DFT results

| compound | space group | case | theory | remark | result |
|---|---|---|---|---|---|
| MgCN₂ (magnesium carbodiimide) | #166 | temperature: 300, grain: 20, mass of: Mg, mass: 112.4 | Boltzmann equation in the hybrid HSE06, with Mg's mass set to 112.4 | - | average κ_L at 300 K (HSE06 BTE, one element's mass modified) 10.09 W m⁻¹ K⁻¹; κ_L along the highest-κ_L direction with one element's mass modified (BTE, HSE06, 300 K) 14.29 W m⁻¹ K⁻¹; HSE06 Boltzmann-transport lattice thermal conductivity κ_l along the poorest-conducting direction at 300 K after mass substitution on one element 8.00 W m⁻¹ K⁻¹; phonon thermal conductivity anisotropy (highest/lowest direction) at 300 K from the Boltzmann equation in HSE06, with mass substitution on one element 1.79; isotopically pure κ_lat at 300 K (orientational average, phonon BTE, HSE06, mass substitution on one element) 10.37 W m⁻¹ K⁻¹; HSE06-BTE average phonon linewidth normalized by frequency at 300 K with mass substitution on one element 2.76 % |
| LaAuO₃ | #57 | temperature: 300, mass of: Au, mass: 79.0 | Boltzmann equation in the hybrid HSE06, with Au's mass set to 79 | - | average κ_L at 300 K (HSE06 BTE, one element's mass modified) 6.18 W m⁻¹ K⁻¹; κ_L along the highest-κ_L direction with one element's mass modified (BTE, HSE06, 300 K) 8.21 W m⁻¹ K⁻¹; HSE06 Boltzmann-transport lattice thermal conductivity κ_l along the poorest-conducting direction at 300 K after mass substitution on one element 4.79 W m⁻¹ K⁻¹; phonon thermal conductivity anisotropy (highest/lowest direction) at 300 K from the Boltzmann equation in HSE06, with mass substitution on one element 1.71; isotopically pure κ_lat at 300 K (orientational average, phonon BTE, HSE06, mass substitution on one element) 6.19 W m⁻¹ K⁻¹; HSE06-BTE average phonon linewidth normalized by frequency at 300 K with mass substitution on one element 1.99 % |
| BaYCuTe3 | Cmcm | temperature: 300, mass of: Te, mass: 32.1 | Boltzmann equation in the hybrid HSE06, with Te's mass set to 32.1 | - | average κ_L at 300 K (HSE06 BTE, one element's mass modified) 1.55 W m⁻¹ K⁻¹; κ_L along the highest-κ_L direction with one element's mass modified (BTE, HSE06, 300 K) 2.42 W m⁻¹ K⁻¹; HSE06 Boltzmann-transport lattice thermal conductivity κ_l along the poorest-conducting direction at 300 K after mass substitution on one element 0.99 W m⁻¹ K⁻¹; phonon thermal conductivity anisotropy (highest/lowest direction) at 300 K from the Boltzmann equation in HSE06, with mass substitution on one element 2.43; isotopically pure κ_lat at 300 K (orientational average, phonon BTE, HSE06, mass substitution on one element) 1.56 W m⁻¹ K⁻¹; HSE06-BTE average phonon linewidth normalized by frequency at 300 K with mass substitution on one element 2.49 % |
| Y₂O₂(O₂) | #12 | temperature: 300, mass of: O, mass: 89.0 | Boltzmann equation in the hybrid HSE06, with O's mass set to 89 | - | average κ_L at 300 K (HSE06 BTE, one element's mass modified) 9.93 W m⁻¹ K⁻¹; κ_L along the highest-κ_L direction with one element's mass modified (BTE, HSE06, 300 K) 10.22 W m⁻¹ K⁻¹; HSE06 Boltzmann-transport lattice thermal conductivity κ_l along the poorest-conducting direction at 300 K after mass substitution on one element 9.41 W m⁻¹ K⁻¹; phonon thermal conductivity anisotropy (highest/lowest direction) at 300 K from the Boltzmann equation in HSE06, with mass substitution on one element 1.09; isotopically pure κ_lat at 300 K (orientational average, phonon BTE, HSE06, mass substitution on one element) 9.95 W m⁻¹ K⁻¹; HSE06-BTE average phonon linewidth normalized by frequency at 300 K with mass substitution on one element 1.18 % |
| ordered Cd₀.₂Zn₀.₈O | #156 | temperature: 300, mass of: Cd, mass: 24.3 | Boltzmann equation in the hybrid HSE06, with Cd's mass set to 24.3 | - | average κ_L at 300 K (HSE06 BTE, one element's mass modified) 21.84 W m⁻¹ K⁻¹; κ_L along the highest-κ_L direction with one element's mass modified (BTE, HSE06, 300 K) 25.08 W m⁻¹ K⁻¹; HSE06 Boltzmann-transport lattice thermal conductivity κ_l along the poorest-conducting direction at 300 K after mass substitution on one element 15.36 W m⁻¹ K⁻¹; phonon thermal conductivity anisotropy (highest/lowest direction) at 300 K from the Boltzmann equation in HSE06, with mass substitution on one element 1.63; isotopically pure κ_lat at 300 K (orientational average, phonon BTE, HSE06, mass substitution on one element) 23.20 W m⁻¹ K⁻¹; HSE06-BTE average phonon linewidth normalized by frequency at 300 K with mass substitution on one element 1.23 % |
| TlZnGaO₄ | #160 | temperature: 300, grain: 20, mass of: O, mass: 32.0 | Boltzmann equation in the hybrid HSE06, with O's mass set to 32 | - | average κ_L at 300 K (HSE06 BTE, one element's mass modified) 9.73 W m⁻¹ K⁻¹; κ_L along the highest-κ_L direction with one element's mass modified (BTE, HSE06, 300 K) 11.04 W m⁻¹ K⁻¹; HSE06 Boltzmann-transport lattice thermal conductivity κ_l along the poorest-conducting direction at 300 K after mass substitution on one element 7.09 W m⁻¹ K⁻¹; phonon thermal conductivity anisotropy (highest/lowest direction) at 300 K from the Boltzmann equation in HSE06, with mass substitution on one element 1.56; isotopically pure κ_lat at 300 K (orientational average, phonon BTE, HSE06, mass substitution on one element) 9.78 W m⁻¹ K⁻¹; HSE06-BTE average phonon linewidth normalized by frequency at 300 K with mass substitution on one element 2.00 % |
| Cu2NiSiO5 | C2/m | temperature: 300, grain: 20, mass of: Cu, mass: 24.0 | Boltzmann equation in the hybrid HSE06, with Cu's mass set to 24 | without scattering by spins | average κ_L at 300 K (HSE06 BTE, one element's mass modified) 6.19 W m⁻¹ K⁻¹; κ_L along the highest-κ_L direction with one element's mass modified (BTE, HSE06, 300 K) 9.02 W m⁻¹ K⁻¹; HSE06 Boltzmann-transport lattice thermal conductivity κ_l along the poorest-conducting direction at 300 K after mass substitution on one element 3.88 W m⁻¹ K⁻¹; phonon thermal conductivity anisotropy (highest/lowest direction) at 300 K from the Boltzmann equation in HSE06, with mass substitution on one element 2.33; isotopically pure κ_lat at 300 K (orientational average, phonon BTE, HSE06, mass substitution on one element) 6.21 W m⁻¹ K⁻¹; κ_L along a at 300 K (HSE06 BTE, one element's mass changed) 6.78 W m⁻¹ K⁻¹ |
| spinel zinc gallium oxide | #227 | temperature: 300, grain: 20, mass of: Ga, mass: 27.0 | Boltzmann equation in the hybrid HSE06, with Ga's mass set to 27 | - | average κ_L at 300 K (HSE06 BTE, one element's mass modified) 23.63 W m⁻¹ K⁻¹; κ_L along the highest-κ_L direction with one element's mass modified (BTE, HSE06, 300 K) 23.63 W m⁻¹ K⁻¹; HSE06 Boltzmann-transport lattice thermal conductivity κ_l along the poorest-conducting direction at 300 K after mass substitution on one element 23.63 W m⁻¹ K⁻¹; phonon thermal conductivity anisotropy (highest/lowest direction) at 300 K from the Boltzmann equation in HSE06, with mass substitution on one element 1.00; isotopically pure κ_lat at 300 K (orientational average, phonon BTE, HSE06, mass substitution on one element) 24.22 W m⁻¹ K⁻¹; HSE06-BTE average phonon linewidth normalized by frequency at 300 K with mass substitution on one element 1.30 % |